Calculations on WPd6Zn (space group P4/mmm) with GGA-PBEsol (remark: without LO-TO splitting) yield an ω_max(Γ) of 230 1/cm.

Calculations on rhombohedral Zn₂Cd₂MgO₅ (space group #160) (ε_biax = +2% in the (101̄0) plane) with GGA-PBEsol yield an E_strained − E_unstrained of 5.268 meV per atom and an average in-plane stress (σxx + σyy)/2 (tensile > 0) of 3.144 GPa.

Calculations on tetragonal Ir₆CrTi (space group #123) with revTPSS (remark: doubtful: it includes the strain energy of another functional's geometry) yield an enthalpy of formation of -0.45 eV per atom.

With GGA-PBEsol, we obtain for SrGa4O7 (space group C2/c) (+1.5% uniaxial strain along [010], other dimensions held) an E_strained − E_unstrained of 1.505 meV per atom and an axial stress under uniaxial loading (tensile positive) of 2.255 GPa.